- Ir-Cu-Al compound Ir3Cu4Al5 in Cmm2, No. 35: DFT-PBEsol volume 14 Å³/atom